Simulation summary

We ran r²SCAN+rVV10 on rev-vdW-DF2 geometries on an ordered monolayer of the alkyne C10H18 (R-C≡CH → RCC* + ½ H2, R = octyl) on bare RuAl(110) (5.32 molecules per nm², 2 per cell) (remark: this kind of calculation missed its lab check; r2SCAN+rVV10's magnetism here may be an artefact; such changes were mostly too negative) and found that its ΔΦ is -1.36 eV.

When the aqueous cleavage of the Si-Si bond of SiH(OSiH3)(SiH3)-SiH3 (a cluster model of silicon's native oxide) by water (helped by H3PO4) (3 further explicit waters, etchant at 1 mol/L, associative path) is calculated with PBE0-D3(BJ)/SMD//B3LYP-D4 (remark: this method missed its lab check; in ωB97M-V/SMD it lies below a neighboring minimum, so is no barrier from that side), the free energy of the third transition state (2 hydrogen transfers) relative to the isolated reactants at 25 °C is 81.5 kJ mol⁻¹.